First-principles data

compound & theory & remark & result \\
\hline
cyclo[C(CH2)CHCHCHCH]* → cyclo[C(CH)CHCHCHCH]* + H* on Rh(100) & harmonic transition-state theory on r2SCAN+rVV10//rev-vdW-DF2 & the same calculation in rev-vdW-DF2 missed its lab check on barriers & lg(k_fwd/s⁻¹) at 200 °C 5.7; lg(k_fwd/s⁻¹) at 300 °C 6.9; lg(k_fwd/s⁻¹) at 400 °C 7.8; log10(k_rev/s⁻¹) at 300 °C, per site at unit coverages 7.5; base-10 logarithm of the reactive sticking coefficient at 300 °C 0.0 \\
decomposition of adsorbed CHCHCH to adsorbed C2H2 and adsorbed CH on the Ir(100) surface & harmonic transition-state theory on RPBE//rev-vdW-DF2 & - & lg(k_fwd/s⁻¹) at 200 °C 3.0; lg(k_fwd/s⁻¹) at 300 °C 4.8; lg(k_fwd/s⁻¹) at 400 °C 6.0; log10(k_rev/s⁻¹) at 300 °C, per site at unit coverages -1.4 \\